DFT results

When the PtSi2 (100) surface (No. 58) (slab thickness = 11.3 Å) is calculated with DFT (PBEsol), the E_vac − EF is 4.88 eV.
When the CaCu2Al (11-20) surface (No. 160) (slab thickness = 8.3 Å) is calculated with rev-vdW-DF2, the E_vac − EF is 3.90 eV.
When the Sc2RuAl3 (10-10) surface (No. 194) (slab thickness = 9.1 Å) is calculated with hybrid DFT (HSE06), the E_vac − EF is 3.59 eV.
When a (001) slab of CaRhSn2 (thickness ~15 Å, Pb replacing the outermost Sn atoms) is calculated with rVV10, the E_vac − EF is 3.95 eV.